Calculated properties

| formula | system | method | remark | equilibrium trap charge state with EF at Ev of Si [e] | equilibrium charge state at EF = EC in Si [e] |
|---|---|---|---|---|---|
| O vacancy with added H near the HfO2/Si(001) interface | a-HfO2, 2.7 Å from interface 1 = upper Si(001) surface in contact with HfO2 | HSE06 | one site in one model; shallow levels aren't counted; the passivant doesn't stay bonded at the defect; a nearby site is lower; a lower state of another sort isn't counted; includes a wider rearrangement of the stack; its depth differs with its charge | 3 | 1 |